(21-31) twin in hcp Ru with Co atoms at the boundary, solute in place of Ru, solute density per area 3.21 nm⁻² by r2SCAN + Landauer transport (remark: this method missed its lab check on pure metals' clean boundaries; what a magnetic solute adds depends strongly on the functional; the functionals differ on the solute's moment; may not be converged) → spin-up areal resistance 1.59 fΩ m², spin-down specific resistance 1.57 fΩ m²
monoclinic ZrO2 [P21/c], Nb on Zr's site next to interstitial H, charge +1, C1 symmetry, atom: the defect's H, with 1 O and 1 Nb as neighbours by r2SCAN meta-GGA → maximum eigenvalue of the atom's 3×3 on-site Hessian block (all other atoms frozen) 42.3 eV/Å², on-site IFC (intermediate axis, other atoms fixed) 3.16 eV/Å², self-force constant along the softest principal axis with the rest of the lattice frozen 2.09 eV/Å², harmonic ZPE(H) − ZPE(D) 89 meV
amorphous ternary oxide containing indium and gallium in a mole ratio of 3 to 1, O atom (bonded to 4 In; 2.58 Å from the defect) at an O vacancy holding one H (charge +1; as H on metal; the missing O was bonded to 4 In; nearest metals In at 1.9 Å, In at 2.3 Å, In at 2.6 Å, In at 2.8 Å and In at 3.3 Å) by r2SCAN meta-GGA (remark: such values missed their lab check; a learned potential made the glass) → ¹⁷O NMR quadrupolar coupling parameter C_Q 1.90 MHz, quadrupole asymmetry parameter η 0.80
fully H-covered Si(110) (one terminal H per top Si), surface Si atom (bonded to Si, and to 3 F of the adsorbate; 2.3 Å above the adsorbate-free surface's top heavy atom) beside reacted ClF3 (split into Cl (on Si) and 3 × F (on Si)), adsorbed at a surface density of 0.80 × 10¹⁴ per cm² by PBEsol ΔSCF on r2SCAN+rVV10 geometries (remark: other products may be lower) → EB(Si 2p3/2) (adsorbate-free surface E_vac = 0, calibrated to one experimental line) 107.30 eV, Si 2p3/2 binding energy shift relative to the substrate peak 3.28 eV
interstitial H near the interface of HfO2/SiO2 on Si(110), 0.1 Å into the Si from interface 1, the upper (110) face of Si against SiO2, bonded to 1 O at charge +1, bonded to 1 Si at charge -1, Fermi level at the VBM of Si, against H2 molecules by HISS (remark: one site in one model; its rebonding leaves an atom further out short of a bond; not checked against measurements) → formation energy for a defect charge of 0 1.19 eV
α-cristobalite SiO2(101) with a single-silanol density of 4.9 nm⁻², band of the rock of CH3 bonded to N (mixed with the antisymmetric deformation of CH3 bonded to N; the highest in wavenumber of 3 such; 3 modes per cell) at the reacting site after the step B-O-H* + Hf(NMe2)4 → B-O-Hf(NMe2)3* + HNMe2 (earlier: BCl3 binds at O-H and loses Cl as HCl, then H2O replaces the grafted group's Cl with OH, releasing HCl (twice)), lateral cell size 1.6 nm² by r2SCAN+rVV10 (remark: not checked against measurements; the product may have lower forms) → per-cell infrared absorption intensity for light polarized normal to the surface 26 km/mol
hexagonal La2O3 [P-3m1], Si on La's site next to interstitial O, charge +2, spin 1/2, about Cs symmetry, nucleus: La with 7 O at 2.31 to 2.73 Å, 3.3 Å from the atom with the most spin, mean of 2 alike by PBEsol on HSE06 geometries (remark: the isotropic part lacks core polarization) → A_iso(¹³⁹La) -1.44 MHz, axial component T of the ¹³⁹La A-tensor (A∥ = a_iso + 2T) 4.50 MHz
amorphous ternary oxide containing indium and zinc in a mole ratio of 1 to 2, In atom (neighbours O at 2.06, 2.19, 2.22, 2.24 and 2.25 Å; H at 1.84 Å; nearest metal In at 3.02 Å; 1.84 Å from the defect) at an O vacancy holding two H (charge 0; as two H on metals; the missing O was bonded to 2 In and 2 Zn; nearest metals Zn at 1.9 Å, In at 2.4 Å, Zn at 2.6 Å, In at 2.8 Å and Zn at 3.0 Å) by r2SCAN meta-GGA (remark: not checked against measurements; a learned potential made the glass; with the core hole its sign may differ) → initial-state indium 1s core-electron binding energy minus its mean value in the film without defects -0.30 eV, initial-state chemical shift of the In 1s XPS binding energy from the same atom's defect-free value -0.03 eV
aqueous conversion of [Sn(C6H4O2)(OH)]⁻ (trigonal pyramidal, singlet, ligand bound by 2 phenolic O) to [Sn(C6H4O2)(OH)(H2O)]⁻ (seesaw, singlet, ligand bound by 2 phenolic O), balanced by liquid water; ligand, in any protonation state: catecholate by ωB97M-V/SMD//B3LYP-D4 with 12 explicit outer waters and a learned potential's vibrations (remark: not checked against measurements; unsure by about 10 kJ/mol) → standard Gibbs free energy change at 25 °C 19.0 kJ/mol
oxygen vacancy with incorporated sulfur near the interface between amorphous HfO2 and the amorphous In2O3 beneath it, 6.5 Å into the a-In2O3 from interface 1 by HISS (remark: one site in one model; includes a wider rearrangement of the stack; the same calculation in HSE06 missed its lab check) → (+3/+2) charge transition level above the a-In2O3 VBM 1.13 eV
tantalum [Im-3m], Ga_Ta by r2SCAN meta-GGA → net Bader charge of gallium -0.77 e, Ga magnetic moment 0 μ_B, defect relaxation volume -2.6 Å3, shortest gallium-tantalum distance 2.88 angstrom
isolated Y adatom on Ag(111) by r2SCAN+rVV10 (remark: this method missed its lab check on barriers) → lowest hopping diffusion barrier 0.020 eV
initially bare bixbyite Y2O3(111), after replacing 4.6 O per nm² by 2 Br each, 1.94 nm² cell by HSE06//r2SCAN+rVV10 (remark: a rebuilt layer, which a real surface needn't reach) → VBM of the upper half of the slab vs. vacuum -7.81 eV, local LUMO energy in the slab's upper half (vacuum level as zero) -3.08 eV
a-SiO2 on a-InGaZnO4, Ga vacancy with added 2 H (charge +1; 2.1 Å into the amorphous InGaZnO4 from the interface; nearest its centre are H at 1.0 Å, H at 1.2 Å and O at 1.7 Å) in a stack by PBEsol on HSE06 geometries (remark: atoms' shifts narrowly missed their lab check; one small model of the interface; includes a wider rearrangement of the stack; an unsure alignment; atoms move off their sites) → initial-state contribution to the defect-induced O 1s binding-energy shift of an atom 4.0 Å from the defect's center 1.04 eV, initial-state contribution to the defect-induced O 1s binding-energy shift of an atom 4.1 Å from the defect's center -0.31 eV
amorphous In-Ga-Zn-O (In:Ga:Zn = 1:3:2), O atom (bonded to 1 In, 1 Ga and 1 Zn; 3.26 Å from the defect) at interstitial H (charge +1; as a hydroxyl; nearest metals Zn at 2.3 Å, In at 2.6 Å, Ga at 2.8 Å, Zn at 2.9 Å and Ga at 2.9 Å) by LAK on r2SCAN geometries (remark: such values missed their lab check; a learned potential made the glass; includes a lasting rearrangement of the glass) → ¹⁷O NMR quadrupolar coupling parameter C_Q 3.81 MHz
monoclinic hafnium oxide, S_O-Ba_Hf pair, +2 charge state, on the oxygen site with 3 hafnium neighbors between 2.04 and 2.14 Å by r2SCAN meta-GGA (remark: such values missed their lab check, which had only other elements) → Hf 4f binding energy shift relative to defect-free bulk in the initial-state approximation (single atom 2.6 Å from the defect centre) 0.62 eV, Hf 4f binding energy shift relative to defect-free bulk in the initial-state approximation (single atom 3.3 Å from the defect centre) 0.40 eV, Hf 4f binding energy shift relative to defect-free bulk in the initial-state approximation (single atom 3.6 Å from the defect centre) 0.32 eV, Hf 4f binding energy shift relative to defect-free bulk in the initial-state approximation (single atom 3.7 Å from the defect centre) 0.67 eV